When the reaction H* + H* → H2(g) (recombinative desorption) at the two atoms of one dimer (Ge-H and Ge-H) on otherwise Cl-terminated Si(001)-(2×1) (2.36 nm² slab cell) is calculated with ωB97M-V//r²SCAN+rVV10 (remark: not checked against measurements), the reaction energy with products at infinite separation is 1.70 eV, the reaction energy, final state = products on the surface before desorption is 1.53 eV and the desorption energy of the gaseous product is 0.17 eV.
When an O atom (bonded to 2 In and 1 Zn at 1.88 to 2.10 Å) in InGaZnO4 (amorphous, low density, 4.75 g/cm³) (defect-free quenched configuration #4) is calculated with r²SCAN (remark: such values missed their lab check; a learned potential made the glass), the NQCC C_Q for ¹⁷O is 5.38 MHz and the EFG asymmetry parameter η is 0.65.
We ran a collision-limit estimate on ωB97M(2)//PBE0-D3(BJ) on the gas-phase reaction Si(SiMe3)Cl3 → SiCl3 + SiMe3 (remark: not checked against measurements) and found that its log10(k∞,max/s⁻¹) at 200 °C is -19.3, its log10(k∞,max/s⁻¹) at 300 °C is -12.5 and its log10(k∞,max/s⁻¹) at 400 °C is -7.7.
We ran LAK + Boltzmann transport with a constant mean free path on BaIr2Si2 in P2_1/c, #14 (structure optimized with r2SCAN, axes chosen so that a > c > b) (remark: the same calculation in r2SCAN missed its lab check; so anisotropic that a polycrystal's value can lie far from the mean) and found that its apparent carrier conc. n_Hall at 295 K (from magnitude of avg. RH) is 1.80 ×10²² cm⁻³ and its μH/λ at 295 K (mean free path λ in nm) is 0.953 cm² V⁻¹ s⁻¹.
We ran r²SCAN on hydrogen interstitial (H_i) in amorphous In-Sn oxide with In:Sn = 9:1 (charge +1, H bonded to an O whose neighbours are Sn at 2.17 Å, In at 2.18 Å, In at 2.26 Å, next O at 1.43 Å from the H) (remark: a learned potential made the glass; this method's wavenumbers just missed their lab check) and found that its harmonic O-H stretching frequency is 2408 cm^-1, its O–H bond length is 1.032 Å and its H Bader charge is 0.63 e.
We ran r²SCAN+rVV10//PBE0-D3(BJ) on the gas-phase reaction Al(C2H5)2Cp → Al(C2H5)2 + Cp (remark: not checked against measurements) and found that its molar reaction enthalpy at 298 K is 325.4 kJ mol⁻¹.
We ran HSE06 (partly with r²SCAN force constants) + T-matrix and Boltzmann transport on P replacing O in beta-Ga2O3 (O site (CN = 3, 2 tetrahedral Ga neighbors), Q = +1, P off-site after relaxation, w/o free-carrier scattering, directional avg.) (remark: the same calculation in r2SCAN missed its lab check on dopants that give free carriers; the defect's scattering is probably a little low) and found that its critical defect concentration for a 10% drop in κL at room temperature is 4.3e+19 cm⁻³ and its critical defect concentration for a 50% drop in κL at room temperature is 9e+20 cm⁻³.
When the gas-phase dissociative ionization e⁻ + SiCp → Si⁺ + Cp + 2 e⁻ is calculated with ωB97M-V//ωB97X-D3(BJ) (remark: not checked against measurements), the thermodynamic threshold energy at 0 K is 10.97 eV.